Simulation summary

tetragonal bismuth oxyselenide (103) covered by α-Pt₂Si(112)
functional: r²SCAN+rVV10
remark: this method failed a lab check: work of separation
separation work: 1.29 J/m2

M-LiTa₃O₈(110)/cubic cesium hexachloroplumbate(IV) (110) interface
functional: r²SCAN+rVV10 with HSE06 band edges
valence band offset Ev(LiTa₃O₈) − Ev(Cs₂PbCl₆): -0.78 eV
conduction band offset Ec(LiTa₃O₈) − Ec(Cs₂PbCl₆): 1.70 eV

Ta on F-terminated diamond(111)
functional: r2SCAN meta-GGA
interfacial energy: -3.07 J/m2

cubic cadmium sulfide (110) covered by cubic dysprosium oxide (110)
functional: r²SCAN+rVV10
separation work: 0.82 J/m2
minimum distance across the interface d_min: 2.19 Å
interfacial dipole energy: -1.77 eV

gold(111) on top of ceria(111)
functional: r²SCAN+rVV10
film–substrate separation: 2.38 Å

monolayer palladium diselenide in contact with gold(100)
functional: r²SCAN+rVV10 with HSE06 band edges
remark: this method failed a lab check: a barrier's change between two contacts, against spectra
n-type Schottky barrier height: 0.716 eV
p-type Schottky barrier height: 1.529 eV

P63/mmc Ti2AlN(0001) on P21/c La2SiO5(010)
functional: r²SCAN+rVV10
minimum distance across the interface d_min: 2.03 Å
interfacial dipole energy: 2.58 eV

tetragonal AlGaAs₂(001) [zincblende (100)] covered by tetragonal zinc tin phosphide (100), fit 2
functional: r²SCAN+rVV10
separation work: 2.42 J/m2
closest atomic contact across the interface: 2.37 Å
dipole at the interface: -0.61 eV